When the exchange of a solute W atom with a neighboring Ru vacancy in hexagonal Ru [P6₃/mmc, No. 194] (jump vector (1, 1, 0) in fractional coordinates, jump length 2.7 Å) is calculated with r2SCAN (remark: not checked against measurements), the forward hop barrier is 2.17 eV.